Simulation summary

Crystal  Case  Theory  Remark  Result
pristine m-HfO2(-111)  ordered monolayer of the carboxylic acid C7H6O2 (R-COOH → RCOO* + H*, R = phenyl, H* on a surface anion), coverage 4.58 molecules nm⁻², 2 per surface cell  BEEF-vdW on rev-vdW-DF2 geometries  not checked against measurements  grafting energy per molecule from the vapour onto the ungrafted surface (favourable when negative) -1.91 eV
N at the Σ3 [1-10] symmetric tilt grain boundary with (111) boundary plane in bcc Mo  solute in interstitial positions, 2.91 per nm² of boundary area  r2SCAN + Landauer transport  this method missed its lab check on pure metals' clean boundaries  solute-induced increase in specific grain boundary resistance 0.016 fΩ m²; specific resistance 0.800 fΩ m²; electron reflection coefficient R (mean) 49.2 %; Landauer conductance per unit area 0.6149 ×10¹⁵ S/m²
CH3CH(CH3)NCH2 adsorbed on the (010) surface of NiSi with mixed Ni/Si termination (lattice parameters b < a < c)  -  r2SCAN+rVV10//rev-vdW-DF2  the same calculation in rev-vdW-DF2 missed its lab check on binding energies  harmonic Gibbs free energy of adsorption at 10 Pa and 200 °C -1.49 eV; harmonic Gibbs free energy of adsorption at 10 Pa and 300 °C -1.21 eV; harmonic Gibbs free energy of adsorption at 10 Pa and 400 °C -0.92 eV
otherwise hydrogen-terminated Ge(110) surface  band of the Ge-H stretch of GeH bonded to three Ge (2 modes per cell) at the reacting site after the step AsH3(g) → AsH2* + H* (at two bonded surface atoms (bare Ge and bare Ge)), slab model with a cell area of 1.4 nm²  r2SCAN+rVV10  the product may have lower forms  intensity-weighted ⟨ν̃_harm⟩ 2044 cm⁻¹; anharmonic wavenumber estimated from a Morse potential 1962 cm⁻¹; harmonic frequency ω of the deuterated analog (D for H) 1455 cm⁻¹